First-principles data

DFT-PBEsol gives Mg4ZrAg5 (space group No. 123) ((110) plane strained biaxially by +1%) an electronic DOS in a window of about ±0.2 eV centered on the Fermi energy of 0.472 states/eV per atom, a strain-induced change in total energy of 1.576 meV per atom and an avg. in-plane stress (+ = tension) of 1.386 GPa.
DFT-PBEsol gives UFeGa5 (space group No. 123) (uniaxial strain ∥ [110]: +3%, transverse dimensions constant) (remark: doubtful) an electronic DOS in a window of about ±0.2 eV centered on the Fermi energy of 0.891 states/eV per atom, a spin polarization near the Fermi level of 10.54 %, a highest spin magnetic moment among all atomic sites of 1.375 μ_B, a strain-induced change in total energy of 8.305 meV per atom and a uniaxial stress (+ tensile, − compressive) of 5.047 GPa.
DFT-r2SCAN gives WIr2Co (space group No. 123) an electronic DOS in a window of about ±0.2 eV centered on the Fermi energy of 0.797 states/eV per atom, an average Fermi velocity of 3.529 10⁵ m/s and an energy per atom referenced to the Cmcm structure of 78.12 meV per atom.
OFR2 predicts that HfAg3 (space group No. 129) (at the lattice parameters of TiAg3) has an electronic DOS in a window of about ±0.2 eV centered on the Fermi energy of 0.403 states/eV per atom.
r2SCAN+rVV10 gives Ti2ZrSe2Te4 (space group No. 156) ((0001) plane strained biaxially by -1.6%) an electronic DOS in a window of about ±0.2 eV centered on the Fermi energy of 0.488 states/eV per atom, a strain-induced change in total energy of 4.944 meV per atom and an avg. in-plane stress (+ = tension) of -1.829 GPa.
rVV10 predicts that WMo2Te6 (space group No. 12) ((001)-plane biaxial strain: +2.4%, cell clamped out of plane) (remark: doubtful: the average over energy may be far from the value at the Fermi level itself, and can even change the other way) has an electronic DOS in a window of about ±0.2 eV centered on the Fermi energy of 0.623 states/eV per atom.
LDA (VWN) gives Y2Pt3Pd3 (space group No. 47) (at the lattice parameters of Sc2Pt3Pd3) an electronic DOS in a window of about ±0.2 eV centered on the Fermi energy of 0.691 states/eV per atom.
DFT-PBEsol predicts that Y2Ag (space group No. 189) (1 GPa) has an electronic DOS in a window of about ±0.2 eV centered on the Fermi energy of 0.789 states/eV per atom.
DFT-PBEsol predicts that C15 HfNi2 (space group No. 227) has an electronic DOS in a window of about ±0.2 eV centered on the Fermi energy of 0.647 states/eV per atom.
mBEEF predicts that Co3Pd2Si5 (space group No. 123) has an electronic DOS in a window of about ±0.2 eV centered on the Fermi energy of 0.674 states/eV per atom.
DFT-HSE06 gives Ti2GaC (space group No. 160) (+1% uniaxial deformation along [1-100]) an electronic DOS in a window of about ±0.2 eV centered on the Fermi energy of 0.219 states/eV per atom, an average Fermi velocity of 6.068 10⁵ m/s, a strain-induced change in total energy of 1.311 meV per atom and a uniaxial stress (+ tensile, − compressive) of 3.095 GPa.
DFT-r2SCAN gives YV2Ru3 (space group No. 123) (3 GPa) (remark: doubtful: the average over energy may be far from the value at the Fermi level itself, and can even change the other way) an electronic DOS in a window of about ±0.2 eV centered on the Fermi energy of 0.778 states/eV per atom.
optPBE-vdW gives MnBGe (space group No. 11) (at the lattice parameters of MnBSi) an electronic DOS in a window of about ±0.2 eV centered on the Fermi energy of 0.194 states/eV per atom.
MS-PBEl predicts that TiV2Ga3 (space group No. 65) has an electronic DOS in a window of about ±0.2 eV centered on the Fermi energy of 0.483 states/eV per atom.
DFT-r2SCAN gives VMoP2 (space group P63/mmc) an electronic DOS in a window of about ±0.2 eV centered on the Fermi energy of 0.511 states/eV per atom, a Voigt–Reuss–Hill shear modulus of 141.8 GPa, a VRH Young's modulus of 345.1 GPa, an elastic constant C11 of 314.3 GPa, an elastic constant C12 of 99.17 GPa and an elastic constant C13 of 150.9 GPa.
vdW-DF-C09 gives RuPt (space group P4/mmm) (+3.38% shear strain between [001] and [100]) an electronic DOS in a window of about ±0.2 eV centered on the Fermi energy of 1.374 states/eV per atom, an average Fermi velocity of 4.721 10⁵ m/s, a strain-induced change in total energy of 11.11 meV per atom and a shear stress τ of 7.224 GPa.